DFT results

Formula & Case & Theory & Remark & Adsorption energy of the intact molecule, negative when bound [eV] \\
\hline
clean CoSi$_{2}$(111) terminated by a Si-Co-Si trilayer & Mo(CO)6 adsorbed, 1.10 nm² supercell & RPBE//r²SCAN+rVV10 & not checked against measurements; a lower, reacted state exists; includes a rearrangement of the surface; the adsorbed molecule has a nearly broken bond & 1.53 \\
Mo (110), bare & AlCl3 adsorbed on a full inhibitor layer of butanethiol (bound by BuSH → C4H9S* + ½ H2; 5.9 per nm²), less one molecule per cell,, 1.54 nm² supercell & rev-vdW-DF2//r²SCAN+rVV10 & not checked against measurements; it binds more strongly between the inhibitors & -0.49 \\
(0001) facet of hexagonal La$_{2}$O$_{3}$ bearing 10.0 hydroxyl (OH) groups per square nanometer & MoCl5 adsorbed on a full inhibitor layer of butanethiol (bound by BuSH + OH* → C4H9S* + H2O; 5.8 per nm²), 1.20 nm² supercell & rev-vdW-DF2//r²SCAN+rVV10 & not checked against measurements; the slab has a lower form; the surface has many forms, and lower ones may exist & -0.47 \\
bare cubic TaN(100), distorted & HfCl4 adsorbed on a full inhibitor layer of butylphosphonic acid (bound by BuPO3H2 → PC4H10O3* + ½ H2; 5.2 per nm²), less one molecule per cell,, 1.54 nm² supercell & r²SCAN+rVV10 & not checked against measurements; the adsorbed precursor has a lower state, perhaps behind a barrier; the ideal slab's distortion is peculiar to this cell; the reference layer relaxed to a lower form & -0.52 \\
W (110), bare & AlCl3 adsorbed on a full inhibitor layer of butanethiol (bound by BuSH → C4H9S* + ½ H2; 6.1 per nm²), less one molecule per cell,, 1.48 nm² supercell & rev-vdW-DF2//r²SCAN+rVV10 & not checked against measurements; it binds more strongly between the inhibitors; the reference layer relaxed to a lower form & -0.41 \\
amorphous HfO$_{2}$ film surface with an areal OH density of 6.7/nm² & tetrakis(dimethylamido)hafnium adsorbed on a full inhibitor layer of butyltrihydroxysilane (bound by Si(nBu)(OH)3 + OH* → SiC4H11O3* + H2O; 4.2 per nm²), 1.19 nm² supercell & r²SCAN+rVV10 & not checked against measurements; one patch of a glass that a learned potential made; the reference layer relaxed to a lower form & -0.75 \\
hydroxylated wz-ZnO(0001) slab with a bridging OH surface density of 5.6 nm⁻² & tricarbonyl(trimethylenemethane)ruthenium adsorbed, 1.08 nm² supercell & optB88-vdW//r²SCAN+rVV10 & not checked against measurements; a lower, reacted state exists; includes a rearrangement of the surface; the polar slab has an unscreened field & -0.68 \\
Ru (0001), bare & HfCl4 adsorbed on a full inhibitor layer of octylphosphonic acid (bound by OctPO3H2 → PC8H18O3* + ½ H2; 5.7 per nm²), 1.57 nm² supercell & rev-vdW-DF2//r²SCAN+rVV10 & not checked against measurements; includes a rearrangement of the surface & -0.32 \\